Computed values

## Si₃H₈* → SiH₃SiH₂* + SiH₃* on hex. MoSi₂(10-11) (Si-term.)
harmonic transition-state theory on rev-vdW-DF2 results
remark: this method missed its lab check on barriers; a bond is so stretched that an adsorbate may be little more than its pieces; a lower path, on which other bonds change too, may exist; further bonds break past the saddle
common logarithm of the rate constant of the back reaction in s⁻¹ per site, at 300 °C and unit coverages: -7.7